{"formula": "ordered Si₀.₅Ge₀.₅", "sg": "No. 156", "case": "neutral V_{Ge} (site 1 of 3), under +1.5% of biaxial strain in the (0001) plane ({111} on the underlying cubic axes), 24-atom cell", "xc": "PBEsol", "net spin moment of the cell [μB]": 0.082, "largest spin moment on one atom [μB]": 0.008}
{"formula": "ZrTiNbN₃", "sg": "No. 156", "case": "(112̄0) surface, 9.3 Å film", "xc": "r²SCAN", "density of states within about 0.2 eV of the Fermi level [states/eV per atom]": 0.422}
{"formula": "Bi2Sb2S3Se3", "sg": "P1", "xc": "PBE+D3(BJ)", "lattice constant a [Å]": 4.011, "lattice constant b [Å]": 4.014, "lattice constant c [Å]": 18.71, "density [g/cm³]": 6.378, "mean distance to the nearest neighbour [Å]": 2.783, "mean distance from Se to its 3 nearest neighbours [Å]": 2.930}
{"formula": "TaNbN", "sg": "No. 156", "xc": "PBEsol", "remark": "without LO-TO splitting", "highest zone-center phonon [cm⁻¹]": 559}
{"formula": "zirconium nitride", "sg": "No. 194", "case": "(112̄0) surface, 11.1 Å film", "xc": "WC", "remark": "doubtful: it includes the strain energy of another functional's geometry", "surface energy [J/m²]": 2.8}
{"formula": "Al4P2AsSb", "sg": "R3m", "case": "(11-20) surface, 4.0 Å film", "xc": "r2SCAN+rVV10", "electron affinity [eV]": 3.7}
{"formula": "CaAg", "sg": "Cmcm", "case": "(100) surface, 6.1 Å film", "xc": "vdW-DF-C09", "work function [eV]": 2.5}
{"formula": "Cd2ZnS2Se", "sg": "P3m1", "case": "Ga substituting for Zn, 1 in 4", "xc": "PBE", "substitution energy [eV]": 0.9}
{"formula": "CaMgSi", "sg": "Pnma", "case": "(010) surface, 4.4 Å film", "xc": "r²SCAN", "remark": "doubtful: it includes the strain energy of another functional's geometry", "surface energy [J/m²]": 1.0}
{"formula": "Mg2SSe", "sg": "R-3m", "case": "(11-20) surface, 3.8 Å film", "xc": "HSE06@PBE", "ionization energy [eV]": 6.0}
{"formula": "LiTa₂S₄", "case": "neutral V_{Ta} in a sheet, 28-atom cell, from the pure elements", "xc": "PBEsol", "formation energy [eV]": 5.1}
{"formula": "MoSi3C4", "sg": "P3m1", "case": "(11-20) surface, 7.7 Å film", "xc": "r2SCAN+rVV10", "work function [eV]": 4.9}
{"formula": "MgScGaO₄", "sg": "No. 160", "case": "(112̄0) surface, 6.6 Å film", "xc": "PBE", "ionization energy [eV]": 6.0}
{"formula": "Sn₃Si₂GeC₆", "sg": "No. 8", "xc": "PBE", "volume [Å³ per atom]": 14}
{"formula": "aluminum niobate", "sg": "No. 60", "case": "(010) surface, 16.9 Å film", "xc": "r²SCAN", "ionization energy [eV]": 7.1}
{"formula": "Li₂CuS₂", "sg": "No. 115", "case": "neutral V_{S}, under -1.5% of biaxial strain in the (001) plane (on the ordered crystal's own axes), 30-atom cell", "xc": "PBE", "mean outward shift of the defect site's first shell of neighbours [Å]": 0.363, "largest shift of a host atom [Å]": 0.555}